Task: estimate the PBE result for Ga2AlInN2As2 (P3m1, trigonal).
Answer: calculated E_gap 0.00 eV

Task: estimate the PBE result for cubic SrSnO3 (Pm-3m) (+1% uniaxial strain along [001]) (remark: without LO-TO splitting).
Answer: maximum zone-center phonon frequency (no LO-TO splitting) 658 cm⁻¹

Task: estimate the PBEsol result for CaCu2Ge2 (I4/mmm, tetragonal).
Answer: density of states N(E) averaged over approximately E_F ± 0.2 eV 0.304 states/eV per atom, polarization-averaged intraband plasma energy 6.016 eV, in-plane Drude plasma frequency 5.420 eV, c-axis Drude plasma frequency 7.058 eV, direction-averaged resistivity scaling figure of merit (ρ_0λ) 12.31 10⁻¹⁶ Ω m² and ab-plane ρ × λ 14.62 10⁻¹⁶ Ω m²

Task: estimate the WC result for InGa3Al2Sb6 (Cm, monoclinic) (remark: doubtful: it includes the strain energy of another functional's geometry).
Answer: formation energy from the elements -0.10 eV atom⁻¹

Q: What does GFN1-xTB (tight binding) give for B6N5As (Cm, monoclinic)?
A: The cell volume per atom is 10.8 Å^3/atom.

Task: estimate the PBEsol result for Ta2TiVC4 (C2/m, monoclinic) (uniaxial strain ε = +1.2% along [010]).
Answer: density of states N(E) averaged over approximately E_F ± 0.2 eV 0.416 states/eV per atom, strain energy per atom 2.173 meV/atom and longitudinal stress in uniaxial tension (+) or compression (−) 5.959 GPa

Task: estimate the PBE result for Ge3Si3N8 (Pm, monoclinic) ((100) plane strained biaxially by +3%) (remark: doubtful).
Answer: strain energy per atom 22.15 meV/atom

Task: estimate the PBE result for CoB (Pnma, orthorhombic) (uniaxial strain ε = -1.2% along [010]).
Answer: strain energy per atom 1.315 meV/atom and longitudinal stress in uniaxial tension (+) or compression (−) -4.014 GPa